DFT results

1. Ag2 Au1 Sb3 (Fmm2, No. 42): GGA-PBE (remark: doubtful: it includes the strain energy of another functional's geometry) formation energy 0.17 eV atom⁻¹